DFT results

Calculations on a Zn atom (bonded to 4 O; to 5 O without the defect; 2.59 Å from the defect) at an O vacancy with one H 2.6 Å away (charge -1; as H on metal; the missing O was bonded to 2 In and 2 Zn; the metals nearest to the vacant site are In at 1.6 Å, In at 1.9 Å, Zn at 2.6 Å, Zn at 2.7 Å and Zn at 2.9 Å) in amorphous In-Ga-Zn oxide (In:Ga:Zn = 5:1:6) with r2SCAN (remark: such values missed their lab check; a learned potential made the glass; it may ionize in a larger cell; metals trap two of the electrons, and in HSE06 such forms are almost never as stable as charge +1) yield an electric quadrupole interaction constant C_Q(⁶⁷Zn) of 31.4 MHz and a quadrupolar asymmetry of 0.31.

Calculations on a Zn atom (bonded to 4 O; to 5 O without the defect; 3.77 Å from the defect) at an O vacancy holding two H (charge 0; as two H on metals; the missing O was bonded to 1 Ga and 3 Zn; nearest metals Ga at 1.8 Å, Zn at 2.1 Å, Zn at 2.2 Å, Zn at 3.1 Å and Zn at 3.2 Å) in amorphous gallium-zinc oxide (1:2 Ga:Zn) with HSE06 on r2SCAN geometries (remark: such values missed their lab check; a learned potential made the glass; includes a lasting rearrangement of the glass) yield an electric quadrupole interaction constant C_Q(⁶⁷Zn) of -17.2 MHz.

With LAK on r2SCAN geometries, we obtain for a Zn atom (bonded to 4 O at 1.93 to 2.01 Å) in amorphous indium-zinc oxide (1:5 In:Zn) (defect-free, quenched sample 3) (remark: such values missed their lab check; a learned potential made the glass) an electric quadrupole interaction constant C_Q(⁶⁷Zn) of 21.0 MHz.

Calculations on a Zn atom (bonded to 5 O at 1.94 to 2.50 Å) in amorphous gallium-zinc oxide (2:1 Ga:Zn) (defect-free, quenched sample 5) with r2SCAN with semicore states (remark: such values missed their lab check; a learned potential made the glass) yield an electric quadrupole interaction constant C_Q(⁶⁷Zn) of 27.3 MHz.